Pb₂TeSe (110) (space group Pmc2₁, #26), thickness t = 9.6 Å
functional: PBEsol
surface energy: 0.20 J/m2

tungsten mononitride (101̄0) (space group P6₃mc, #186), thickness t = 5.1 Å
functional: PBE
surface energy: 1.04 J/m2

Mn₂ZnAl (110) (space group P4/mmm, #123), thickness t = 3.8 Å
functional: PBEsol
surface energy: 2.06 J/m2

Cd2Zn3S4Se (space group R3m), (11-20) surface, 6.0 Å film
functional: PET-OMat-S+D3(BJ) (machine-learned potential)
surface energy: 0.56 J/m2